Computed values

DFT-PBEsol gives a perovskite SrTiO3 supercell of 8 formula units with 1 Sr replaced by La and another 1 by Na (lowest-energy configuration found, zero stress, space group C2) (remark: not checked against measurements) a lowest zone-center optical phonon (40-atom cell, no LO-TO splitting) of 33 cm-1 and a highest zone-center optical phonon (40-atom cell, no LO-TO splitting) of 819 cm-1.
B2GP-PLYP-D3(BJ)//ωB97X-D3(BJ) predicts that the gas-phase dissociative electron attachment e⁻ + MoH2Cl4 → MoH2Cl3⁻ + Cl (remark: not checked against measurements; the neutral has a lower form) has a thermochemical threshold energy at 0 K of -0.46 eV.
ωB97M-V//PBE0-D3(BJ) gives the gas-phase reaction AlCpI2 → AlCpI + I (remark: not checked against measurements) a reaction enthalpy at 298 K of 306.2 kJ/mol.
PBEsol ΔSCF on r2SCAN+rVV10 geometries predicts that a surface O atom (bonded to Si, and to C of the adsorbate; 2.2 Å below the adsorbate-free surface's top heavy atom) beside reacted benzaldehyde (inserted into a surface Si-O bond) on amorphous SiO2 with a surface OH density of 4.1 nm⁻² (areal coverage of 0.69 per square nanometer) (remark: its lab check passed, but had no case like this; one small patch, and a learned potential made the glass; the surface is metastable, as it has a lower form; other products may be lower) has a core-level O 1s binding energy (from the vacuum level of the adsorbate-free surface, calibrated to one measured line) of 538.13 eV and a core-level O 1s binding-energy shift (relative to the substrate's own line) of -0.03 eV.
DFT-r2SCAN predicts that an In atom (with a share of the trapped electrons; neighbours O at 2.22, 2.28, 2.34, 2.40 and 2.43 Å; nearest metal In at 3.03 Å; 2.95 Å from the defect) at interstitial H (charge -1; as a hydroxyl; nearest metals In at 2.6 Å, In at 2.7 Å, In at 2.9 Å, Ga at 3.1 Å and In at 3.3 Å) in low-density a-InGaZnO4 (ρ = 5.53 g/cm³) (remark: not checked against measurements; a learned potential made the glass; metals trap two of the electrons, and in HSE06 such forms are almost never as stable as charge +1; without the cell's charged background, about 0.2 eV higher per unit of positive charge; with the core hole its sign may differ) has an initial-state In 1s binding-energy shift (relative to its element's mean in the defect-free film) of 0.27 eV and an initial-state In 1s binding-energy shift (relative to the same atom without the defect) of 0.25 eV.
r2SCAN-D4//ωB97X-D3(BJ) gives gaseous AlCl(OSiH3) (name: chloro(siloxo)aluminium) (remark: not checked against measurements) a vertical ionization energy of 8.67 eV, an adiabatic ionization energy of 7.60 eV, a vertical electron affinity of 1.43 eV, an adiabatic electron affinity of 1.94 eV and an anion vertical detachment energy of 2.54 eV.
PBEsol ΔSCF on r2SCAN+rVV10 geometries gives an In atom (in CH3In; bonded to C, and to 2 Si of the surface) of reacted InMe3 (split into CH3In (on Si) and 2 × CH3 (on Si)) on Si(100)-(2×1), with one H on each dimer atom (coverage 0.85 per nm²) (remark: not checked against measurements; other products may be lower) a core-level In 3d5/2 binding-energy shift (relative to In bonded to 3 C in gaseous InMe3) of -1.47 eV.
HSE06 on r2SCAN geometries gives the APB on (112) in cubic AlSb (F-43m, no. 216) (average over two crystallographically distinct boundaries) (remark: not checked against measurements; the two boundaries charge each other, so it depends on their spacing) a fault energy of 593 mJ/m².
transition-state theory on HSE06-D3(BJ)//r2SCAN+rVV10 predicts that the reaction [C11H19O2]* + MoO2Cl2 → Cl* + [C11H19O2]MoO2Cl at a full inhibitor layer of 2,2,6,6-tetramethyl-3,5-heptanedione (enol) (bound by Hthd + NH2* → C11H19O2* + NH3; 1.7 per nm²), less one molecule per cell, on a-Si3N4 surface bearing 4.3 NH2 groups and 4.3 NH groups per nm² (lateral cell area 1.16 nm², under 10 Pa of gas) (remark: not checked against measurements; its edge-sharing tetrahedra may be unusually reactive; one patch of a glass that a learned potential made; the reference layer relaxed to a lower form; the slab has a lower form; with estimated vibrations) has a log10 of the rate constant of the reaction from the adsorbed state in s⁻¹ (400 °C) of -10.3.
DFT-r2SCAN predicts that an O atom (bonded to 1 In, 1 Ga and 2 Zn at 1.84 to 2.19 Å) in a-InGaZnO (In:Ga:Zn = 1:3:2) (quenched structure 2, no defects) (remark: such values missed their lab check; a learned potential made the glass) has a quadrupole coupling C_Q of ¹⁷O of -2.80 MHz and a field-gradient asymmetry η of 0.89.
RPBE-D3//r2SCAN+rVV10 gives SiH3(NMe2) adsorbed on hydroxylated monoclinic HfO2(-111), with 2.3 terminal OH and 2.3 bridging OH per nm² (molecularly adsorbed at 0.76 per nm²) (remark: not checked against measurements) an adsorption energy (negative if bound) of -0.95 eV.
transition-state theory on r2SCAN+rVV10 predicts that the reaction [C5H7O2]* + Ta(NMe2)5 → NMe2* + [C5H7O2]Ta(NMe2)4* (Ta(NMe2)5 = pentakis(dimethylamido)tantalum) at a full inhibitor layer of acetylacetone (enol) (bound by Hacac → C5H7O2* + ½ H2; 2.7 per nm²), less one molecule per cell, on clean (111) surface of copper (lateral cell area 1.48 nm², under 10 Pa of gas) (remark: not checked against measurements; a product has no bond to the surface, and might desorb; from a constrained structure, not a true saddle; with estimated vibrations) has a log10 of the net rate per site in s⁻¹, ignoring competing reactions (150 °C) of -0.1, a log10 of the net rate per site in s⁻¹, ignoring competing reactions (250 °C) of -0.5 and a log10 of the net rate per site in s⁻¹, ignoring competing reactions (350 °C) of -0.7.
LAK on r2SCAN geometries predicts that an In atom (neighbours O at 2.11, 2.12, 2.13, 2.16, 2.33 and 2.39 Å; nearest metal Zn at 3.03 Å; 4.4 Å from the defect) at an O vacancy (charge +1; the missing O was bonded to 2 In, 1 Ga and 1 Zn; nearest metals Ga at 1.8 Å, In at 2.0 Å, Zn at 2.4 Å, In at 2.7 Å and In at 3.6 Å) in amorphous In-Ga-Zn oxide (In:Ga:Zn = 5:1:6) (remark: a learned potential made the glass; this form is never the stable one in HSE06) has a net s spin on the atom (in its PAW sphere) of 0.004 electrons, a net p spin on the atom (in its PAW sphere) of 0.004 electrons and a net d spin on the atom (in its PAW sphere) of 0.001 electrons.
ωB97M-V/SMD//B3LYP-D4 with no outer waters predicts that aqueous C4H4NO2⁻ (singlet; ligand, in any protonation state: succinimidate) has an intrinsic atomic orbital charge on the most negative donor atom of -0.70 e.
harmonic transition-state theory on optB88-vdW//rev-vdW-DF2 gives the surface reaction Ru(cyclo[C(CHCH3)CHCHCHCHCH])(chd)(ads) → Ru(chd)(ads) + cyclo[C(CHCH3)CHCHCHCHCH](ads) on Ru(10-11) (chd: 1,3-cyclohexadiene) (remark: the same calculation in rev-vdW-DF2 missed its lab check on barriers; no saddle, and the path may rise further) a log10 of the forward rate constant in s⁻¹ (200 °C) of 8.8, a log10 of the forward rate constant in s⁻¹ (300 °C) of 9.4, a log10 of the forward rate constant in s⁻¹ (400 °C) of 9.9 and a log10 of the backward rate constant in s⁻¹ (300 °C, per site at unit coverages) of 5.7.
B2GP-PLYP-D3(BJ)//ωB97X-D3(BJ) predicts that e + NOI → I + NO+ + 2e (dissociative ionization, gas phase) (remark: not checked against measurements) has a thermochemical threshold energy at 0 K of 9.89 eV.
r2SCAN with spin–orbit coupling + Boltzmann transport with a constant relaxation time predicts that tetragonal LiGe (I4_1/a, no. 88) (geometry optimized at the r²SCAN level) (remark: the same calculation in r2SCAN missed its lab check on Hall coefficients for a constant mean free path; its Fermi surface is small, so slight doping could change this greatly; a component's sign depends on the scattering that is assumed) has an ordinary weak-field Hall coefficient at 295 K (negative if electron-like) (field along a) of -53.6 ×10⁻¹⁰ m³/C, an ordinary weak-field Hall coefficient at 295 K (negative if electron-like) (field along c) of 20.6 ×10⁻¹⁰ m³/C and an ordinary weak-field Hall coefficient at 295 K (negative if electron-like) (averaged over directions) of -28.9 ×10⁻¹⁰ m³/C.
ωB97M-V//ωB97X-D3(BJ) predicts that gaseous WF(OH) (name: fluoro(hydroxo)tungsten) (remark: a ground state's spin is unsure) has a change in the cation's energy on relaxing from the neutral's geometry of -0.06 eV and a change in the anion's energy on relaxing from the neutral's geometry of -0.49 eV.
ωB97X-D3(BJ) gives the transition state of the gas-phase ligand exchange Ru(C2H5)Cp(CO)2 + BH3 → RuHCp(CO)2 + BH2CH2CH3 (singlet path) a B-C distance (forming bond) of 1.68 Å and a B-C Mayer bond order (forming bond) of 0.84.
HISS + transition-state theory with a kT/h prefactor gives Si dangling bond back-bonded to two Si and one O near the HfO2/Si(001) interface (0.4 Å into the Si from interface 1, the upper (001) face of Si against HfO2, total charge 0, reaction: Si-H → bare Si + H on a nearby anion) (remark: one path at one site in one model; the same calculation in HSE06 missed its lab check) a log10 of the zero-point-corrected forward rate per second (at 125 °C) of -10.9 and a log10 of the zero-point-corrected forward rate per second (at 400 °C) of -0.9.
RPBE//rev-vdW-DF2 predicts that Mo(110): cyclo[C(CHCH3)CHCHCHCHCH]* → cyclo[C(CHCH2)CHCHCHCHCH]* + H* has an activation barrier from the adsorbed reactant of 0.41 eV.
DFT-r2SCAN predicts that the F–vacancy pair moving on the O sublattice in theta-Al2O3 (path: the lowest for long-range travel along one line, charge +3) (remark: the pair may not be bound; not checked against measurements) has a migration barrier of 1.82 eV.
LAK on r2SCAN geometries gives an O atom (bonded to 3 In; 3.62 Å from the defect) at interstitial H (charge -1; as H on metal; nearest metals In at 1.8 Å, Ga at 1.8 Å, Zn at 2.8 Å, Ga at 3.0 Å and In at 3.1 Å) in a-InGaZnO (In:Ga:Zn = 2:3:1) (remark: such values missed their lab check; a learned potential made the glass; usually not the lowest form at this charge) a quadrupole coupling C_Q of ¹⁷O of 5.09 MHz.
r2SCAN-D4/SMD//B3LYP-D4 with 12 explicit outer waters predicts that the aqueous half-reaction [Sn(OH)2(H2O)4]²⁺ + 2 H⁺ + 2 e⁻ ⇌ [Sn(H2O)5]²⁺ + H2O (remark: the method's mean absolute error on like measurements is 0.30 V) has a standard reduction potential vs SHE of 0.12 V.
rev-vdW-DF2 predicts that the elementary step SiFN(CH3)2* + * → N(CH3)2* + SiF* on tetragonal MoSi2(112) with Si termination has a N-Si distance in the transition state (breaking bond) of 2.50 Å, a magnitude of the transition state's imaginary frequency (rigid slab) of 59 cm-1, a net Bader charge on the adsorbate in the transition state of -0.73 e and a zero-point correction to the forward barrier of -0.04 eV.
DFT (LDA) predicts that perovskite-type SrTiO3 in which hafnium replaces 1 of the titanium atoms in 4 formula units ((110) film, -2% biaxial strain, space group P1, pseudocubic axes with a ≤ b, single domain, T = 0 K, constant strain) (remark: the same calculation in r2SCAN+rVV10 missed its lab check; for one orientation of the dopants; seems to include a switch that may be irreversible; the cell is polar, so this may be a frozen ferroelectric's response; omits the quantum motion that keeps real SrTiO3 non-polar) has a permittivity between fields of ±1 MV/cm (normal to the film) of 184, a polarization induced by 1 MV/cm (normal to the film, in the stiffer sense) of 6.63 μC/cm² and an energy density stored at 1 MV/cm (normal to the film, in the stiffer sense) of 3.02 J/cm³.
transition-state theory on ωB97M-V//PBE0-D3(BJ) gives the gas-phase reaction SnI4 + H2O → SnI3(OH) + HI (remark: not checked against measurements; the barrier from the reactants' complex may be much higher) a log10 of the rate per molecule in s⁻¹ under 100 Pa of the co-reactant (200 °C) of -6.4, a log10 of the rate per molecule in s⁻¹ under 100 Pa of the co-reactant (300 °C) of -4.7 and a log10 of the rate per molecule in s⁻¹ under 100 Pa of the co-reactant (400 °C) of -3.4.
DD-RSH-CAM predicts that Mg on Sn's site in rutile SnO2 (P42/mnm) (remark: this charge state isn't settled) has a distance from the Mg atom to its nearest neighbour, O (charge -2) of 2.11 Å and a displacement of the Mg atom from the lattice site (charge -2) of 0.00 Å.
DFT-HSE06 gives tetragonal ZrO2 in P42/nmc with Ta at 12.5% of the cation sites and cation vacancies at 3.12% of the cation sites for charge neutrality (zero stress, one Zr27Ta4O64 special quasirandom structure (SQS)) (remark: not checked against measurements; the tetragonal cell is distorted, and is tetragonal only on average) a mean optical permittivity of 4.73.
r2SCAN+rVV10 gives the reaction Si-CH3 + H2 → Si-H + CH4 of one molecule with one Si-CH3 bond in organosilicate glass (SiCOH) with CH3/Si = 2/3 (Si27C18O45H54 model) (attack at the Si of one SiO3C1 unit, 1.83 Å bond picked for low saddle-point energy, leaving C attached to 3 H and 1 Si at 110°, 111° and 113° to this bond) (remark: not checked against measurements; the glass is a bond-switching model) an energy of the molecule beside the bond before it reacts (relative to the free gas and the empty glass) of -0.04 eV.
HSE06 on r2SCAN geometries gives a Ga atom (neighbours O at 1.89, 1.91, 2.00 and 2.03 Å; H at 1.73 Å; nearest metal In at 3.08 Å; 1.73 Å from the defect) at an O vacancy holding two H (charge +2; as one H on metal and a hydroxyl; the missing O was bonded to 3 In and 1 Ga; nearest metals Ga at 1.8 Å, In at 2.3 Å, In at 2.3 Å, In at 2.3 Å and In at 3.5 Å) in a-InGaZnO (In:Ga:Zn = 5:1:3) (remark: such values missed their lab check; a learned potential made the glass) a quadrupole coupling C_Q of ⁷¹Ga of -25.8 MHz and a field-gradient asymmetry η of 0.76.
ωB97M-V//PBE0-D3(BJ) gives the gas-phase reaction WO2Br2 → WO2Br + Br (remark: not checked against measurements) a reaction enthalpy at 298 K of 364.4 kJ/mol.